First-principles data

With r2SCAN+rVV10, we obtain for ZrNiSe5 [No. 31] a ρ_calc of 6.01 g/cm^3, an E_compound − E_competing phases of 99 meV per atom, an energy of cohesion of 4.25 eV per atom and a DOS(E_F) of 0.13 per eV per atom.
With r2SCAN+rVV10, we obtain for Cu3Ti3Sb4 [No. 166] a ρ_calc of 7.18 g/cm^3, an E_compound − E_competing phases of 67 meV per atom, an energy of cohesion of 4.13 eV per atom and a DOS(E_F) of 0.46 per eV per atom.
With r2SCAN+rVV10, we obtain for La2AlSe5 [P4/mmm] a calculated band gap of 0.00 eV.
Calculations on RhCoFeSbAs4 [No. 36] with r2SCAN+rVV10 yield a net magnetic moment μ of 0.00 μB/atom.
With r2SCAN, we obtain for ReB2-type WB2 a bulk modulus B_0 of 323 GPa.
Calculations on Au3SbSe4 [P2/c] with r2SCAN+rVV10 yield a V/N of 26.8 Å3/atom.
With r2SCAN, we obtain for GaCoMn2Y2 [No. 12] a formation enthalpy of -0.24 eV per atom.
Calculations on SnInV6 [No. 200] with r2SCAN yield a formation enthalpy of -0.07 eV per atom.
Calculations on HgLi4S3 [No. 38] with HSEsol yield a net magnetic moment μ of 0.00 μB/atom.
Calculations on ZrCoNi2P [I-4m2] with r2SCAN+rVV10 yield a formation enthalpy of -0.64 eV per atom.
Calculations on CoSi2Bi [No. 164] with r2SCAN+rVV10 yield a formation enthalpy of -0.23 eV per atom.
With r2SCAN+rVV10, we obtain for V2ZrS5 [No. 2] a formation enthalpy of -1.40 eV per atom.